Simulation summary

Task: estimate the DFT-r2SCAN result for the (10-1) surface of CaLa5Y6 (C2/m) (ending in CaLa5Y6 over CaLa5Y6).
Answer: outward shift δz of outer Y atoms with respect to mid-slab -0.19 Å, outward shift δz of outer La atoms with respect to mid-slab 0.09 Å and outward shift δz of outer Ca atoms with respect to mid-slab 0.17 Å

Task: estimate the DFT-r2SCAN result for the ScPd2Sn2 (100) surface (Pmmn) (ScPd2Sn2-terminated, with ScPd2Sn2 beneath).
Answer: outward shift δz of outer Sc atoms with respect to mid-slab -0.04 Å, outward shift δz of outer Pd atoms with respect to mid-slab -0.16 Å and outward shift δz of outer Sn atoms with respect to mid-slab 0.07 Å

Task: estimate the DFT-r2SCAN result for the HfZr4Zn5 (101) surface (P4/mmm) (ZrZn-terminated, with ZrZn and HfZn beneath).
Answer: outward shift δz of outer Zr atoms with respect to mid-slab -0.20 Å and outward shift δz of outer Zn atoms with respect to mid-slab -0.04 Å

Task: estimate the r²SCAN+rVV10 result for the (102) surface of LaAgSb2 (P4/nmm) (ending in LaAgSb over Sb).
Answer: outward shift δz of outer La atoms with respect to mid-slab -0.28 Å, outward shift δz of outer Ag atoms with respect to mid-slab -0.32 Å and outward shift δz of outer Sb atoms with respect to mid-slab -0.05 Å

Task: estimate the DFT-r2SCAN result for the Ti3GaC2 (10-12) surface (P63/mmc) (terminated by half a plane of Ga2C2, with Ti beneath).
Answer: outward shift δz of outer Ga atoms with respect to mid-slab -0.28 Å and outward shift δz of outer C atoms with respect to mid-slab -0.25 Å

Q: What does DFT-r2SCAN give for the TiNbC2 (10-11) surface (R-3m) (terminated by half a plane of Ti, with C beneath)?
A: The outward shift δz of outer Ti atoms with respect to mid-slab is -0.20 Å.

Task: estimate the DFT-r2SCAN result for the CsCl-type HoAu (110) surface (HoAu-terminated, with HoAu beneath).
Answer: outward shift δz of outer Ho atoms with respect to mid-slab 0.05 Å and outward shift δz of outer Au atoms with respect to mid-slab -0.22 Å

Q: What does DFT-r2SCAN give for the HoH2 (111) surface (Fm-3m) (H-terminated, with Ho beneath)?
A: The outward shift δz of outer H atoms with respect to mid-slab is 0.10 Å.

Task: estimate the DFT-r2SCAN result for the Ba2PdO3 (101) surface (Immm) (Ba-terminated, with O beneath).
Answer: outward shift δz of outer Ba atoms with respect to mid-slab -0.16 Å

Task: estimate the DFT-r2SCAN result for the Ta2Se3 (10-1) surface (P21/m) (Se-terminated, with Se and Se beneath).
Answer: outward shift δz of outer Se atoms with respect to mid-slab -0.06 Å

Task: estimate the DFT-r2SCAN result for the V5CrSi2 (001) surface (P-4m2) (terminated by half a plane of V, with V2Si beneath).
Answer: outward shift δz of outer V atoms with respect to mid-slab -0.02 Å

Q: What does DFT-r2SCAN give for the FePt5 (010) surface (Cmmm) (terminated by 2 Pt, with FePt beneath)?
A: The outward shift δz of outer Pt atoms with respect to mid-slab is -0.05 Å.